Simulation summary

With r2SCAN meta-GGA, we obtain for a (11-1)-oriented surface of SrLaO4 (Cm) (O-terminated, with O and SrLa beneath) an E_vac − EF of 5.03 eV.
With HSE06 hybrid DFT, we obtain for a random substitutional alloy of Zn0.25Cu0.75WO4 (P2/c) (remark: The cell didn't keep the structure that is given, since it was strained by 6%, so its values are those of a distorted form) a calculated band gap of 3.30 eV.
Calculations on Mg on Y's site in Y2Si2O7 (P21/m) with r2SCAN with HSE06 band edges (remark: further charges may be stable) yield a zero-phonon line (ZPL) for electron capture at q = 0 of 5.23 eV, a relaxation energy E_rel (electron capture, initial charge 0) of 1.46 eV, an average phonon energy ⟨ħω⟩ for electron trapping at a defect of charge 0 of 65 meV, a lower bound on the electron–phonon coupling strength (Huang–Rhys S) for electron capture at defect charge 0 of 22.5, a classical barrier height Eb for radiationless electron capture at defect charge 0 of 2.42 eV and a luminescence band maximum for radiative capture of an electron by the defect with charge 0 of 3.76 eV.
Calculations on F on O's site in beta-Ca2SiO4 (P21/c) (site 4e at 0.28 0.51 0.06) with r2SCAN with HSE06 band edges yield a PL FWHM (300 K, hole capture, initial charge -1) of 0.87 eV.
Calculations on a (001)-oriented surface of Cu9O20P4H2 (P-1) (terminated by O (out of CuO), with CuO, P (out of OP), a half layer of O, a half layer of O, O (out of OP), H, Cu, Cu (out of CuO) and O beneath, from the bulk band edges) with HSE06 hybrid DFT yield a VBM depth below vacuum of 8.03 eV.
Calculations on a (101)-oriented surface of Au4Cr (I4/m) (Au-terminated, with Au and Cr beneath) with r2SCAN meta-GGA yield a change in distance of the outermost Au atoms from the slab midplane on relaxation of -0.14 Å.
Calculations on the (10-10) surface of Cs3Cr2Br9 (P63/mmc) (ending in half a plane of Cs over Br, from the bulk band edges) with HSE06 hybrid DFT yield a VBM depth below vacuum of 6.50 eV.
Calculations on a (100)-oriented surface of Hf3P2 (Pnma) (Hf-terminated, with P beneath) with r2SCAN meta-GGA yield a change in distance of the outermost Hf atoms from the slab midplane on relaxation of -0.20 Å.